{"compound": "amorphous Ga-Zn mixed oxide with a molar Ga-to-Zn ratio of 1:2", "system": "Zn atom (bonded to 4 O; 2.67 Å from the defect) at an O vacancy holding two H (charge 0; as two H on metals; the missing O was bonded to 1 Ga and 3 Zn; nearest metals Zn at 2.0 Å, Ga at 2.2 Å, Zn at 2.3 Å, Zn at 2.3 Å and Ga at 3.3 Å)", "method": "r2SCAN", "remark": "not checked against measurements; a learned potential made the glass; with the core hole its sign may differ", "initial-state Zn 1s binding energy relative to the average for zinc in the defect-free film [eV]": -0.09, "initial-state zinc 1s core-electron binding energy minus that of the same atom without the defect [eV]": 0.03}
{"compound": "dissociation of adsorbed CH2NH2 into CHNH2* and H* on Al-terminated Ni2Al3(10-11)", "method": "RPBE//rev-vdW-DF2", "remark": "not checked against measurements", "ΔEr (each adsorbed species calculated separately) [eV]": 0.41}
{"compound": "amorphous In-Ga oxide (In:Ga = 1:5)", "system": "O atom (bonded to 3 Ga; 2.68 Å from the defect) at an O vacancy (charge +2; the missing O was bonded to 4 Ga; nearest metals Ga at 2.2 Å, Ga at 2.3 Å, Ga at 3.1 Å, Ga at 3.1 Å and Ga at 3.1 Å)", "method": "HSE06 on r2SCAN geometries", "remark": "such values missed their lab check; a learned potential made the glass; includes a lasting rearrangement of the glass", "¹⁷O QCC (C_Q) [MHz]": 5.66}
{"compound": "clean GaN(0001) with N adatoms, strained by −3.0% in its plane", "system": "reaction 2 N (adatoms) → N2(g) (desorption of a group V dimer) at two adatoms in neighbouring hollows (bare N and bare N), not counting the cost of moving one adatom there from the 2×2 pattern, 0.99 nm² cell", "method": "r2SCAN+rVV10", "zero-point vibrational energy (ZPVE) correction to the reaction energy for forming the separated products [eV]": -0.06}
{"compound": "4H-SiC", "system": "O_C–V_C complex, C(h) and C(k) sites, total magnetization 1 μ_B (q = +3) and 0 μ_B (q = +2)", "method": "DD-r2SCAN", "remark": "one charge is never the lowest (negative U); the pair isn't bound at some charges; such values missed their lab check", "reorganisation energy λ for q = +3, starting at the q = +2 equilibrium geometry [eV]": 0.55, "HR factor, q = +3, starting at the q = +2 geometry": 11, "energy of the effective phonon mode at charge +3, 1D configuration coordinate for the +3/+2 transition [meV]": 44, "reorganisation energy λ for q = +2, starting at the q = +3 equilibrium geometry [eV]": 0.60, "HR factor, q = +2, starting at the q = +3 geometry": 11, "energy of the effective phonon mode at charge +2, 1D configuration coordinate for the +3/+2 transition [meV]": 50}
{"compound": "MgO", "space_group": "Fm-3m", "system": "N on O's site next to interstitial H, charge -1, spin 1/2, about Cs symmetry, nucleus: Mg with 1 H at 1.87 Å and 6 O at 2.07 to 2.19 Å, 1.87 Å from the atom with the most spin", "method": "DD-PBE0 on HSE06 geometries", "remark": "this charge is never the stable one", "magnesium-25 quadrupole coupling constant eQV_zz/h [MHz]": -1.64, "spin-up minus spin-down electron count in the atom's Voronoi cell [electrons]": -0.002}
{"compound": "gas-phase reaction VI4 → VI3 + I", "method": "a collision-limit estimate on CCSD(T)//PBE0-D3(BJ)", "remark": "not checked against measurements; the program warned about an electronic state", "upper limit of log10 k∞ (k∞ in s⁻¹) at 200 °C": -3.0, "upper limit of log10 k∞ (k∞ in s⁻¹) at 300 °C": 0.6, "upper limit of log10 k∞ (k∞ in s⁻¹) at 400 °C": 3.1}
{"compound": "cubic C", "space_group": "Fd-3m, No. 227", "system": "Hg_C, charge -1, spin 1/2, about C3v symmetry, nucleus: C with 4 C at 1.52 to 1.54 Å, 3.67 Å from the atom with the most spin, mean of 3 alike", "method": "HSE06", "A_iso(¹³C) [MHz]": 6.49, "¹³C anisotropic hyperfine parameter b (A∥ = a + 2b) [MHz]": 1.19, "spin-up minus spin-down electron count in the atom's Voronoi cell [electrons]": 0.007, "Ns↑ − Ns↓ in the atom's PAW sphere [electrons]": 0.001, "PAW-sphere p spin population of the atom [electrons]": 0.005}
{"compound": "amorphous mixed oxide of indium, gallium and zinc in the atomic proportions 1:4:1", "system": "O atom (bonded to 3 Ga; 3.51 Å from the defect) at interstitial H (charge -1; as a hydroxyl; nearest metals Ga at 2.3 Å, Ga at 2.4 Å, Ga at 2.6 Å, Ga at 2.7 Å and Ga at 2.8 Å)", "method": "LAK on r2SCAN geometries", "remark": "such values missed their lab check; a learned potential made the glass; metals trap two of the electrons, and in HSE06 such forms are almost never as stable as charge +1; includes a lasting rearrangement of the glass", "¹⁷O QCC (C_Q) [MHz]": 3.28}
{"compound": "chlorinated monoclinic HfO2(-111), with 9.2 Cl per nm²", "system": "ligand transfer Cl* + CF3COOH → CF3COO* + HCl, which hands CF3COO to a top Hf atom (originally bonded to 4 O and 3 Cl), 1.31 nm² cell", "method": "r2SCAN+rVV10", "remark": "includes the strain of a crowded layer", "r(O-Hf) at the TS, bond formed [Å]": 2.10, "r(H-Cl) at the TS, bond formed [Å]": 1.45, "hydrogen-oxygen distance in the transition-state geometry, for the bond that breaks [Å]": 1.30, "Cl-Hf distance at the transition state, a bond that the reaction breaks, shorter of two [Å]": 3.67, "r‡(Cl-Hf), longer of two cleaved bonds [Å]": 4.13, "lower bound on the imaginary frequency of the transition state [1/cm]": 83}
{"compound": "the product complex of the gas-phase ligand exchange Cu(dmap)2 + BCl3 → Cu(dmap)Cl + BCl2OCH(CH2N(CH3)2)(CH3)", "system": "doublet; dmap: 1-dimethylamino-2-propoxide", "method": "PW6B95-D3(BJ)//ωB97X-D3(BJ)", "remark": "not checked against measurements", "298 K enthalpy referenced to the isolated reactants [kJ mol⁻¹]": -209.8}
{"compound": "amorphous In-Zn mixed oxide with a molar In-to-Zn ratio of 1:3", "system": "O atom (bonded to 1 In and 2 Zn; 2.94 Å from the defect) at an O vacancy with one H 3.9 Å away (charge -1; as H on metal; the missing O was bonded to 1 In and 3 Zn; the metals nearest to the vacant site are Zn at 1.5 Å, Zn at 1.7 Å, Zn at 1.8 Å, Zn at 2.6 Å and Zn at 2.9 Å)", "method": "r2SCAN", "remark": "such values missed their lab check; a learned potential made the glass; metals trap two of the electrons, and in HSE06 such forms are almost never as stable as charge +1", "¹⁷O QCC (C_Q) [MHz]": 5.16, "quadrupole asymmetry parameter η": 0.66}
{"compound": "gaseous Li(Me-amd)", "system": "name: (N,N'-dimethylacetamidinato)lithium", "method": "binary-encounter-Bethe (BEB) theory on G0W0 levels//ωB97X-D3(BJ)", "remark": "not checked against measurements", "total ionization cross section at an incident electron energy of 50 eV [Å²]": 18.1, "total ionization cross section at an incident electron energy of 70 eV [Å²]": 18.8, "total ionization cross section at an incident electron energy of 100 eV [Å²]": 18.2, "total ionization cross section at an incident electron energy of 200 eV [Å²]": 14.2, "total ionization cross section at an incident electron energy of 500 eV [Å²]": 8.29, "total ionization cross section at an incident electron energy of 1000 eV [Å²]": 5.01}
{"compound": "3-atom Pd nucleus on a Rh(111) substrate", "system": "most stable configuration found, no reaction with the surface", "method": "RPBE", "remark": "the same calculation in r2SCAN+rVV10 missed its lab check", "energy gain per atom on clustering of isolated adatoms (positive if clustering is favorable) [eV]": 0.18, "detachment energy of one atom to an isolated adatom [eV]": 0.35, "average binding energy per atom of the supported cluster, free-atom reference (positive = bound) [eV]": 2.87}
{"compound": "cubic ordered Ga0.75Al0.25P", "space_group": "P-43m, No. 215", "system": "C_Ga, ordered phase of the alloy", "method": "HSE06", "remark": "this method missed its lab check", "trap level Et − Ev (1+/1-) [eV]": 1.54, "trap depth Ec − Et (1+/1-) [eV]": 0.75}
{"compound": "cubic Cu", "space_group": "Fm-3m, No. 225", "system": "Ir_Cu-H_i pair, supercell of 108 sites, pair distance 4.00 Å, 1 shared host neighbour, H with 6 neighbouring Cu", "method": "r2SCAN", "nearest H–Cu separation [Å]": 1.80}
{"compound": "Si3N4 on the polar planes of Al0.25Ga0.75N", "system": "N atom (bonded to 1 H at 1.00 Å and 2 Si at 1.67 to 1.73 Å; bonded to the added H; 3.9 Å into the amorphous Si3N4 from the interface at the N face (000-1) of Al0.25Ga0.75N) at interstitial H (charge +1; 4.7 Å into the amorphous Si3N4 from the interface at the N face (000-1) of Al0.25Ga0.75N) in a stack", "method": "HSE06", "remark": "one small model of the interface", "N IAO charge (ground state) [e]": -1.03}
{"compound": "SnF4(PH3) → SnF3(PH3) + F (gas phase)", "method": "CCSD(T)//ωB97X-D3(BJ)", "remark": "not checked against measurements", "bond cleavage energy at 0 K [eV]": 4.83}
{"compound": "gas-phase abstraction Pt(CH3)3Cp + CH3 → Pt(CH2)(CH3)2Cp + CH4", "method": "transition-state theory with Eckart tunneling on ωB97M-V//ωB97X-D3(BJ)", "remark": "not checked against measurements", "log10 of the per-collision reaction probability at 100 °C in the high-pressure limit": -9.9, "log10 of the per-collision reaction probability at 200 °C in the high-pressure limit": -8.9, "log10 of the per-collision reaction probability at 300 °C in the high-pressure limit": -8.2, "log10 of the per-collision reaction probability at 400 °C in the high-pressure limit": -7.6}
{"compound": "amorphous mixed oxide of indium, gallium and zinc in the atomic proportions 5:1:6", "system": "In atom (bonded to 5 O; 2.94 Å from the defect) at an O vacancy holding two H (charge +2; as one H on metal and a hydroxyl; the missing O was bonded to 2 In and 1 Ga; nearest metals Ga at 1.8 Å, In at 2.3 Å, In at 2.4 Å, Zn at 3.4 Å and Zn at 3.7 Å)", "method": "r2SCAN", "remark": "not checked against measurements; a learned potential made the glass; without the cell's charged background, about 0.2 eV higher per unit of positive charge; with the core hole its sign may differ", "initial-state In 1s binding energy relative to the average for indium in the defect-free film [eV]": 0.00, "initial-state indium 1s core-electron binding energy minus that of the same atom without the defect [eV]": -0.17}
{"compound": "α-cristobalite SiO2(101) with 4.9 single silanols per nm²", "system": "reaction B-O-H* + Sn(NMe2)4 → B-O-Sn(NMe2)3* + HNMe2 (next cycle's ligand exchange; following O-H* + BCl3 → O-BCl2* + HCl and then O-BCl2* + H2O → O-BCl(OH)* + HCl and then O-BCl(OH)* + H2O → O-B(OH)2* + HCl; the grafted B is bonded to one O of the surface), 1.63 nm² cell", "method": "HSE06-D3(BJ)//r2SCAN+rVV10", "calculated band gap of the thin slab before the reaction step (surface states included) [eV]": 7.70, "E_HOMO (slab, vs. vacuum, before reaction) [eV]": -8.98, "lowest unoccupied eigenvalue of the slab prior to the step (E_vac = 0) [eV]": -1.28, "calculated thin-slab band gap including surface states at the transition state [eV]": 4.55, "calculated thin-slab band gap including surface states after the reaction and removal of any gaseous product [eV]": 4.63, "post-reaction HOMO level of the slab relative to E_vac (any gaseous by-product removed) [eV]": -6.01}
{"compound": "initially bare monoclinic WO3(001), after adsorbing 0.9 HCl per nm²", "system": "1.08 nm² cell", "method": "r2SCAN+rVV10", "remark": "from a provisional projection", "average Cl–W ICOHP of added Cl bonded to 1 W [eV]": -3.06, "mean chlorine–tungsten bond order (ICOBI) for added chlorine bound to 1 W": 0.48}
{"compound": "Si-site S at the commensurate tetragonal MoSi2(110)/TiN(111) heterointerface, N-terminated on the TiN side", "system": "solute coverage 1 atom per 0.71 nm², 4:9 coincidence cell, 0.1° rotation, TiN strained 0.9% and 0.6%", "method": "RPBE", "remark": "not checked against measurements; an idealized interface, with no sites tried inside the TiN", "ΔE_seg for the lowest-energy segregation site, bulk MoSi2 substitutional reference (negative = attractive) [eV]": -1.57}
{"compound": "unsaturated bond on a Ge atom bonded to three other Ge atoms, close to the interface of GeO2 on Ge(111)", "system": "1.0 Å into the Ge from interface 1, total charge 0, reaction: Ge• + H2 → Ge-H + H", "method": "HSE06", "remark": "one path at one site in one model; the released atom ends up bonded, not free; may include a change elsewhere in the stack; not checked against measurements", "saddle-point energy relative to the neutral dangling bond and H2 at infinite separation [eV]": 1.48, "energy of the reaction-path end point relative to the neutral dangling bond and H2 at infinite separation [eV]": 0.52}
{"compound": "Al_Zr near the a-ZrO2/a-Al2O3 interface", "system": "site in the amorphous ZrO2 film, 0.7 Å off interface 1, CN = 7 (O)", "method": "HSE06", "remark": "one site in one model; a metastable level; includes a wider rearrangement of the stack; involves a charge at which the stack's own anions bond to each other; not converged with the cell's size; this method missed its lab check; includes rebonding", "mass-weighted structural difference between the equilibrium geometries in charge states +1 and 0 [amu^½ Å]": 16.8}
{"compound": "near-interface Si-O bond (regular, non-defective) in the SiO2/GaN(1-100) stack", "system": "1.3 Å into the amorphous SiO2 from interface 1, total charge 0, reaction: among the atoms of Si-O + a free H atom, a step that forms O-H", "method": "r2SCAN+rVV10", "remark": "one path at one site in one model; not checked against measurements", "IS energy w.r.t. neutral site + H atom at infinite separation [eV]": -0.08}
{"compound": "gas-phase dissociative ionization e⁻ + Ti(vinyl)(NMe2)3 → Ti(NMe2)3⁺ + C2H3 + 2 e⁻", "method": "PBE0-D3(BJ)//ωB97X-D3(BJ)", "remark": "not checked against measurements", "thermodynamic threshold energy at 0 K [eV]": 8.67}
{"compound": "reaction AlH3(N(CH3)3)* → AlH3* + N(CH3)3* on Al/Sc-terminated Al3Sc(111) precovered with 3.4 N(CH3)2 per nm²", "system": "in-plane cell area 1.16 nm²", "method": "rev-vdW-DF2", "remark": "this method missed its lab check on clean surfaces' barriers; the layer rearranges into a higher form than its reference, and a lower one may exist; only an estimate, as no saddle converged", "ETS relative to the gas-phase reactant [eV]": -0.06, "difference in gas-referenced transition-state energy between the covered and clean surfaces (covered − clean) [eV]": 0.79}
{"compound": "amorphous Al2O3 on amorphous In3GaZn2O8", "system": "O atom (bonded to 3 Al at 1.83 to 1.93 Å; 4.7 Å from the defect's centre; 4.0 Å into the amorphous Al2O3 from the interface) at an O vacancy (charge +2; 0.4 Å into the amorphous Al2O3 from the interface) in a stack", "method": "r2SCAN ΔSCF on HSE06 geometries", "remark": "atoms' shifts narrowly missed their lab check; one small model of the interface; includes a wider rearrangement of the stack; not converged with the cell's size", "O 1s core-level shift (CLS) referenced to the same atom in the defect-free cell [eV]": 1.45}
{"compound": "single Y interstitial in amorphous SiOₓ, x = 1.5", "system": "total charge +2, EF halfway between the band edges, sample mean over cells with the metal at each cell's lowest-energy site", "method": "r2SCAN", "remark": "not checked against measurements; the glass is a bond-switching model; the glass settled further in some cells; charge or spin leaves the guest in some cells", "heat of solution relative to bulk Y [eV]": 1.25, "solution energy relative to a free Y atom [eV]": -2.86}
{"compound": "hexagonal B2 Ti1", "space_group": "P6/mmm, No. 191", "system": "AlB2 prototype, [0001] tensile loading, all other stresses zero", "method": "r2SCAN", "true stress σ at a tensile strain of 15% [GPa]": 47.9, "true stress σ at a tensile strain of 17.5% [GPa]": 52.3, "true stress σ at a tensile strain of 20% [GPa]": 55.7, "true stress σ at a tensile strain of 22.5% [GPa]": 58.5, "true stress σ at a tensile strain of 25% [GPa]": 60.7}
{"compound": "rutile SnO2", "space_group": "P42/mnm", "system": "Cr on Sn's site, neutral, 2 unpaired electrons", "method": "r2SCAN", "distance of the chromium atom from its nominal lattice position [Å]": 0.00}